NbMoWS6 (P1, no. 1) | PBE+D3(BJ) | mean separation ⟨d⟩ between molybdenum and its 6 closest neighbors: 2.408 angstrom
NbMo3S3Se5 (Pm, no. 6) | PBE+D3(BJ) | mean separation ⟨d⟩ between molybdenum and its 6 closest neighbors: 2.486 angstrom
Zr3NbMo2N6 (Cm) | r2SCAN | mean separation ⟨d⟩ between molybdenum and its 6 closest neighbors: 2.298 angstrom
MoW2Se3Te3 (Cm) | r²SCAN+D3(BJ) | mean separation ⟨d⟩ between molybdenum and its 6 closest neighbors: 2.627 angstrom | mean separation ⟨d⟩ between tungsten and its 6 closest neighbors: 2.626 angstrom
WHf2MoS5Se3 (Pm, no. 6) | PBE+D3(BJ) | mean separation ⟨d⟩ between molybdenum and its 6 closest neighbors: 2.478 angstrom | mean separation ⟨d⟩ between hafnium and its 6 closest neighbors: 2.577 angstrom
Mo4SSe4Te3 (Pm, no. 6) | rev-vdW-DF2 | mean separation ⟨d⟩ between molybdenum and its 6 closest neighbors: 2.598 angstrom
TiMo2IrO8 (P2/m) | PBE | mean separation ⟨d⟩ between molybdenum and its 6 closest neighbors: 2.010 angstrom
MoPt3SSe4Te3 (Pm, no. 6) | rev-vdW-DF2 | mean separation ⟨d⟩ between molybdenum and its 6 closest neighbors: 2.556 angstrom | mean separation ⟨d⟩ between platinum and its 6 closest neighbors: 2.652 angstrom
W3Al2MoN6 (Cm) | PBE | mean separation ⟨d⟩ between molybdenum and its 6 closest neighbors: 2.215 angstrom | mean separation ⟨d⟩ between aluminum and its 6 closest neighbors: 2.082 angstrom
TaNbMoWSe8 (Pmm2, no. 25) | rev-vdW-DF2 | mean separation ⟨d⟩ between molybdenum and its 6 closest neighbors: 2.557 angstrom